SnCu2MgSe4 (space group P-42m)
functional: MACE-MPA-0 (machine-learned potential)
compression modulus: 51 GPa

Ni2CoFeMn4 (space group Pmmm), 1/1 superlattice
functional: MEAM (force field)
compression modulus: 161 GPa

wurtzite CdS
functional: PET-OMAD-S (machine-learned potential)
compression modulus: 60 GPa
expt.: bulk modulus = 62.7 GPa (wurtzite)

GaAlPd2 (space group P4/mmm), 1/1 superlattice
functional: rev-vdW-DF2
compression modulus: 143 GPa

CuMg2Sr (space group Cmcm)
functional: PET-MAD-S 1.6 (machine-learned potential)
compression modulus: 32 GPa

MnPd4Cu3 (space group P4/mmm)
functional: PET-OMat-S (machine-learned potential)
compression modulus: 143 GPa

WMo (space group P4/nmm), 2/2 superlattice
functional: r2SCAN
compression modulus: 296 GPa

Ir2VTa (space group P4/mmm), 1/1 superlattice
functional: PET-OMat-S (machine-learned potential)
compression modulus: 261 GPa

Gd2RbKSe2S2 (space group Pm), 2/2 superlattice
functional: MACE-MPA-0 (machine-learned potential)
compression modulus: 34 GPa

NiMn3 (space group P-6m2)
functional: MEAM (force field)
compression modulus: 147 GPa

CoFeBaP2 (space group I-4m2)
functional: MACE-MPA-0 (machine-learned potential)
compression modulus: 95 GPa

Ni2PdFe (space group P4/mmm)
functional: EAM (force field)
compression modulus: 146 GPa